Computed values

Compound  Symmetry  System  Functional  Remark  Conduction-band effective mass [m0]  expt.
SSe3W2  -  nanosheet  DFT (PBEsol)  -  0.36  -
BiRb3  Fm-3m  at 2 gigapascals  WC  -  0.09  -
InN6Sc4Y  Cm  -  LAK  -  0.33  -
AlBN2  P3m1  -  mBJ  -  0.50  -
K2MnS2  Ibam  [100] axis strained uniaxially by -1.6%  DFT (PBEsol)  doubtful  4.28  -
BaCd2P2  P-3m1  +1.6% (0001) biaxial strain  GLLB-SC  doubtful  0.16  -
GeO8Si3  Cmmm  +2.4% (001) biaxial strain  DFT (PBEsol)  -  0.40  -
Pb2ZrSnS6  Cm  -  r2SCAN meta-GGA  -  0.93  -
Bi2PbSnO6  R-3  -  rSCAN  -  0.66  -
BaBiNaO6Zr  F-43m  +2.4% (001) biaxial strain  DFT-LDA  -  0.33  -
MgO4Sn3  Pmm2  -  DFT (PBEsol)  -  0.41  -
strontium tungsten oxide  I41/a  at 6 gigapascals  r2SCAN meta-GGA  doubtful  3.43  -
CdS2Zn  P3m1  uniaxially strained by +1.5% along [1-100], zero transverse strain  GLLB-SC  -  0.18  -
MgCd3S2Se2  P3m1  -  r2SCAN meta-GGA  -  0.15  -
zhangpeishanite (BaClF)  -  [110] axis strained uniaxially by +1%  AM05  -  0.56  -
51R-SiC  R3m  -  DFT (PBE)  -  0.49  SiC (α, P63mc): electron mass = 0.62 m_e (weighted average over directions)